Computed values

Formula, Case, Functional, Remark, q_IAO(N) in the ground state [e]
polar-oriented Al0.25Ga0.75N with SiO2 overlayers, N atom (bonded to 4 Ga at 1.94 to 1.99 Å; 1.3 Å into the Al0.25Ga0.75N from the interface at the metal face (0001) of Al0.25Ga0.75N) in a stack, HSE06, one small model of the interface, -0.86
polar-oriented Al0.25Ga0.75N with Si3N4 overlayers, N atom (bonded to 3 Si at 1.61 to 1.72 Å; 3.4 Å from the defect's centre; 5.6 Å into the amorphous Si3N4 from the interface at the N face (000-1) of Al0.25Ga0.75N) at an N vacancy (charge -1; 3.4 Å into the amorphous Si3N4 from the interface at the metal face (0001) of Al0.25Ga0.75N) in a stack, HSE06, one small model of the interface, -1.16
Si3N4-covered Si(111), N atom (bonded to 2 Si at 1.65 to 1.67 Å with an angle of 120°; 0.0 Å from the defect's centre; 0.8 Å into the amorphous Si3N4 from the interface) at an N dangling bond (backed by two Si) (charge -1; 0.8 Å into the amorphous Si3N4 from the interface) in a stack, HSE06, one small model of the interface, -1.17